Compound; System; Functional; Remark; Mean length of the stretching bonds [Å]
hydroxylated (101) face of α-cristobalite SiO₂ with 4.9 OH nm⁻² present as single silanols; band of the antisymmetric La-O stretch of OH bonded to La (one mode per cell) at the reacting site before the step La-O-H* + Hf(NMe2)4 → La-O-Hf(NMe2)3* + HNMe2 (earlier: LaCp3 binds at O-H and loses Cp as CpH, then H2O replaces the grafted group's Cp with OH, releasing CpH (twice)), simulation cell of 1.6 nm²; rev-vdW-DF2; other bonds also changed, which the equation doesn't show; 2.232